Task: estimate the HSE06-D3(BJ)//r2SCAN+rVV10 result for the reaction C2H5* + H* → C2H6(g) (recombinative desorption) at two top atoms that face each other across a trough (Ga-C2H5 and N-H) on otherwise clean (101̄0)-oriented GaN surface (1.32 nm² cell) (remark: r2SCAN+rVV10 missed its lab check on barriers).
Answer: activation energy from the start of the reaction path 1.54 eV and reverse barrier from the adsorbed products 0.74 eV

Q: What does ωB97M-V/SMD//B3LYP-D4 give for the oxidation of the Si-Si linkage in Si(SiH₃)(OH)₂-SiH₃ (a molecular model of silicon) in aqueous media with HOCl as the oxidant (3 further explicit waters, etchant at 1 mol/L, one-step oxidation) (remark: this method missed its lab check; only the oxidant's O transfer was searched, and its Cl transfer may be much faster)?
A: The gas-phase electronic contribution to ΔG‡ at 25 °C is 51.4 kJ mol⁻¹, the ΔΔG‡_solv (continuum model, 25 °C) is -35.1 kJ mol⁻¹, the zero-point energy contribution to the Gibbs free energy of activation at 25 °C is 0.5 kJ mol⁻¹, the thermal enthalpy term in the activation free energy at 25 °C is -3.0 kJ mol⁻¹ and the ΔG‡ − ΔH‡ at 25 °C (entropic term, −TΔS‡) is 60.1 kJ mol⁻¹.

Task: estimate the DFT-LDA result for Pca2₁ HfO₂ with Ga on 9.38% and V on 9.38% of the cation sites (stress-free, one quasi-random Hf26Ga3V3O64 cell) (remark: not checked against measurements).
Answer: a-axis length 5.190 angstrom, lattice constant b 4.929 angstrom and lattice parameter c 4.965 angstrom

Task: estimate the r2SCAN ΔSCF on r2SCAN+rVV10 geometries result for a Ti atom (in Cl2Ti; bonded to 2 Cl, and to 3 N of the surface) of the adsorbed product of the step N-TiCl3* + H → N-TiCl2* + HCl (earlier: TiCl4 binds at N-H and loses Cl as HCl) on (111) surface of TiN with a full NH overlayer where the next nitrogen layer would lie (coverage 1.08 per nm²) (remark: not checked against measurements; an idealized termination; the product may have lower forms; less sure for a transition metal in a compound).
Answer: shift in Ti 2p3/2 core ionisation energy (binding energy plus adsorbate-free surface work function) relative to titanium attached to 4 Cl in TiCl₄ gas -7.11 eV, titanium 2p3/2 chemical shift (initial-state part, relative to titanium bonded to 4 Cl in TiCl₄ vapour, after adding the work function of the surface without adsorbates) -3.69 eV and final-state (FS) term of the Ti 2p3/2 CLS (ref. Ti bound to 4 Cl in TiCl₄ gas, adsorbate-free surface WF added) -3.42 eV

Task: estimate the r²SCAN result for interstitially incorporated Ru in amorphous AlN (charge +1, mean over cells) (remark: a learned potential made the glass).
Answer: Bader charge on the ruthenium (Ru) atom before migration -0.02 e and network deformation energy of the glass in the initial configuration of the diffusion hop 2.06 eV

Task: estimate the r2SCAN-D4/SMD//B3LYP-D4 result for the aqueous cleavage of the Si-O bond of Si(OH)3-OAs(OH)2 (a cluster model of arsenic-doped oxide) by water (helped by NH3) (3 further explicit waters, etchant at 1 mol/L, an alternative to the lowest path found, associative path) (remark: this method missed its lab check).
Answer: Gibbs free energy of activation ΔG‡ at 25 °C for the greatest climb from the reactants or any previously reached minimum 57.3 kJ mol⁻¹

Q: What does RPBE give for a Ti adatom on Ni(100)?
A: The energy change on swapping places with a surface atom is -0.367 eV.

Task: estimate the ωB97M-V/SMD//B3LYP-D4 result for aqueous-phase scission of the tin–oxygen bond in Sn(OH)₃-OSn(OH)₃ (a molecular model for SnO₂) by the HF₂⁻ ion (6 further explicit waters, etchant at 1 mol/L, a path on which the metal first binds the new group) (remark: this method missed its lab check; includes the metal's uptake of water; the metal may hold too few waters; forms with a further bridge, which can be much lower, were left out).
Answer: G(INT3) − G(separated reactants) at 25 °C with the bond intact and a new non-water group bound to the metal -109.5 kJ mol⁻¹ and free energy of the product complex with respect to the isolated reactants at 25 °C -147.2 kJ mol⁻¹

Task: estimate the r²SCAN result for an In atom (bonded to 6 O; 3.80 Å from the defect) at an O vacancy (charge +2; the missing O was bonded to 2 In and 1 Zn; nearest metals In at 2.4 Å, Zn at 2.5 Å, In at 2.6 Å, In at 3.3 Å and In at 3.6 Å) in amorphous InGaZnO_x (In/Ga/Zn molar ratio 10/1/1) (remark: such values missed their lab check, which had only other elements; a learned potential made the glass; the structure isn't a minimum in HSE06; includes a lasting rearrangement of the glass).
Answer: quadrupole coupling constant C_Q of ¹¹⁵In 129 MHz and electric-field-gradient (EFG) asymmetry η 0.75

Q: What does r²SCAN give for an O vacancy with one H 3.6 Å away (charge 0; as H on metal; the missing O was bonded to 4 In; the metals nearest to the vacant site are In at 2.0 Å, In at 2.2 Å, In at 2.4 Å, In at 2.5 Å and In at 3.5 Å) in amorphous oxide of In and Zn in the atomic ratio 5:1 (remark: not checked against measurements; a learned potential made the glass; it may ionize in a larger cell; this form is never the stable one in HSE06)?
A: The root-mean-square width of the entire electron spin resonance spectrum arising from indium, gallium and hydrogen hyperfine interactions is 168.8 mT, the rms width of the whole ESR spectrum from In, Ga and H hyperfine coupling with the dominant nucleus omitted is 91.3 mT and the spin participation ratio (as a fraction of a cell of about 170 atoms) is 0.125.

Task: estimate the rev-vdW-DF2 result for an ordered monolayer of the carboxylic acid C13H10O2 (R-COOH → RCOO* + ½ H2, R = biphenyl-4-yl) on clean NiAl(110) surface (3.46 molecules per nm², 2 per cell).
Answer: avg. no. of bonds to substrate 2 per molecule and average adsorbate–substrate bond length d(O–Al) 1.90 angstrom

Q: What does r2SCAN+rVV10 give for the band of the C-H stretch of CH3 bonded to two Rh (the lower in wavenumber of 2 such; one mode per cell) at the reacting site after the step AlMe3 → AlMe2* + Me* on pristine Rh(111) slab (1.0 nm² cell) (remark: the product may have lower forms)?
A: The average length of the bonds undergoing the stretching vibration is 1.166 angstrom and the interatomic force constant along the bond axis, from the Cartesian Hessian is 15.6 eV/Å².

Task: estimate the RPBE on rev-vdW-DF2 geometries result for one Pb atom on a free-standing trigonal-prismatic (1H) NbS₂ monolayer lacking one S atom in the upper face and the S atom directly beneath it (remark: the same calculation in r2SCAN+rVV10 missed its lab check; a lower state that displaces an atom of the sheet isn't counted).
Answer: binding energy at the most stable site, relative to the free atom (positive = bound) 3.25 eV and ΔE at the most stable site, relative to an adatom on the defect-free sheet 0.09 eV

Q: What does ωB97M-V/SMD//B3LYP-D4 with no outer waters give for [Te(C₂HO₄)(OH)₃] in water (seesaw, singlet, ligand bound by 1 carboxyl O, protonated at carboxyl O; ligand, in any protonation state: oxalate)?
A: The q_IAO(Te) is 2.14 e, the IAO partial charge summed over the oxalate ligand is -0.72 e, the IAO group charge averaged over the hydroxide ligands is -0.47 e and the IAO charge on the most positive H is 0.435 e.

Q: What does RPBE at r2SCAN's lattice give for the complex formed by a missing Zr atom and substitutional P on the Si site (v_{Zr}–P_{Si}) in ZrSiO₄ (space group I4₁/amd) (charge -1, C1 symmetry, local vibrational mode: the 2nd highest of 3 found about its light atoms, mainly a stretch of Si-O, in a phonon gap) (remark: its lab check passed, but had no case like this)?
A: The harmonic vibrational wavenumber is 757 cm^-1.

Task: estimate the r2SCAN ΔSCF result for a Zn atom (neighbours O at 1.94, 2.03 and 2.04 Å; H at 1.69 Å; nearest metal Zn at 2.67 Å; 1.69 Å from the defect) at an O vacancy holding one H (charge +1; as H on metal; the missing O was bonded to 1 In and 3 Zn; nearest metals Zn at 1.8 Å, Zn at 1.8 Å, Zn at 2.0 Å, In at 2.4 Å and Ga at 3.6 Å) in amorphous InGaZnO_x (In/Ga/Zn molar ratio 1/1/4) (remark: not checked against measurements; a learned potential made the glass; without the cell's charged background, about 0.2 eV higher per unit of positive charge).
Answer: zinc 2p core-level binding energy minus its mean value in the film without defects 0.97 eV